At the r²SCAN+rVV10 level, the reaction Sn* + F* + Hacnac(g) → Sn(acnac)* + HF(g) (acnac = 4-iminopent-2-en-2-olate) at a top Sn atom (originally bonded to 6 F) on SnF$_{4}$(001) facet (1.65 nm² supercell) (remark: not checked against measurements) shows a reaction energy of the ligand's uptake of -0.79 eV. At the rev-vdW-DF2//r²SCAN+rVV10 level, the reaction Zr* + F* + CH3COOH(g) → Zr(CH3COO)* + HF(g) at the added Zr atom (originally bonded to 6 F) on β-ZrF4(100) with one added ZrF4 unit (1.54 nm² cell) (remark: not checked against measurements) shows a reaction energy of the ligand's uptake of -0.44 eV. According to RPBE//r²SCAN+rVV10, the reaction ZrH2* + F* + H2(g) → ZrH3* + HF(g) at a top Zr atom (originally bonded to 6 F; already out on the surface, 6.4 Å from its lattice site) on fluorinated monoclinic ZrO2(-111), with 18.0 F per nm² (in a rebuilt form of the surface, 1.33 nm² cell) (remark: not checked against measurements; includes a rearrangement of the surface; the surface has many rebuilt forms, and lower ones may exist; the surface is metastable, as it has a lower form) has a reaction energy of the ligand's uptake of 1.34 eV.